Computed values

Cd3MgO (Pm-3m)
functional: HSEsol+SOC
volume: 19.5 Å^3/atom

MgNbPt2 (P4/mmm)
functional: DFT-LDA
remark: doubtful: it includes the strain energy of another functional's geometry
formation energy from the elements: -0.77 eV/atom

F6 H1 Pd1 (C2/m, No. 12), +1.5% (001) biaxial strain, out-of-plane dimension fixed
functional: SG4
remark: doubtful: the average over energy may be far from the value at the Fermi level itself, and can even change the other way
N(E) within ~0.2 eV of EF: 0.777 states/eV per atom

Cr1 O4 Sc1 (Cmcm, No. 63)
functional: MACE-MPA-0 (machine-learned potential)
isotropic shear modulus μ (Hill approximation): 38.35 GPa
modulus of elasticity (Hill average): 100.1 GPa
relative energy E_rel (reference: I41/amd structure): -3.54 meV/atom
ν_VRH: 0.305
longitudinal acoustic velocity (polycrystalline average): 6.386 km s⁻¹
S-wave velocity of the polycrystalline material: 3.384 km s⁻¹